First-principles data

r2SCAN+rVV10 run on Ge(100)-(2×1) surface with every surface dimer terminated by one H per atom, etch step (*Ge)2GeI2 + I(g) → (*Ge)GeI3 + *Ge• (I• breaking the Ge-Ge back bond; once the site has reacted with 1 HI), surface unit cell of 1.28 nm² (remark: this method missed its lab check on barriers; a structure isn't fully relaxed; its electronic state is in doubt; semilocal DFT tends to lower or remove radicals' barriers; the saddle may be that of another motion) finished: E_act relative to an intermediate state = 0.12 eV, barrier height for the reverse reaction = 0.29 eV, overall activation barrier (maximum energy increase from any state to a subsequent one) = 0.12 eV
rev-vdW-DF2//r2SCAN+rVV10 run on α-cristobalite SiO₂(101) with a single-silanol density of 4.9 nm⁻², reaction Ga-O-H* + AlMe3 → Ga-O-AlMe2* + CH4 (next cycle's ligand exchange; following O-H* + GaMe3 → O-GaMe2* + CH4 and then O-GaMe2* + H2O → O-GaMe(OH)* + CH4 and then O-GaMe(OH)* + H2O → O-Ga(OH)2* + CH4; the grafted Ga is bonded to one O and one OH of the surface), 1.63 nm² surface cell (remark: r2SCAN+rVV10 missed its lab check on barriers; the starting surface has a lower form) finished: activation energy from the adsorbed state = 0.75 eV, barrier height measured from the separated reactants = -0.54 eV, reverse barrier from the adsorbed products = 1.48 eV
r2SCAN+rVV10 run on (0001) face of β-Si₃N₄ bearing 6.0 NH₂ and 6.0 NH per 100 Å², reaction N-SiH(NH2)2* + NH3 → N-Si(NH2)3* + H2 (co-reactant's ligand exchange; following N-H* + SiH2Cl2 → N-SiH2Cl* + HCl and then N-SiH2Cl* + NH3 → N-SiH2(NH2)* + HCl and then N-SiH2(NH2)* + NH3 → N-SiH(NH2)2* + H2; the grafted Si is bonded to one NH of the surface), 1.50 nm² surface cell (remark: this method missed its lab check on barriers; a higher saddle may lie on the way) finished: activation energy from the adsorbed state = 1.64 eV, barrier height measured from the separated reactants = 1.25 eV, reverse barrier from the adsorbed products = 1.82 eV
HSE06-D3(BJ)//r2SCAN+rVV10 with a ωB97M-V cluster correction run on otherwise chlorine-covered, 2×1-reconstructed (001) surface of silicon, reaction F* + H* → HF(g) (recombinative desorption) at the two atoms of one dimer (Si-F and Si-H), 2.36 nm² surface cell (remark: r2SCAN+rVV10 missed its lab check on barriers; the saddle may be that of another motion) finished: Ea = 2.82 eV, reverse barrier from the adsorbed products = 0.14 eV, overall Ea (max. rise from any state to a later state, incl. desorption) = 3.23 eV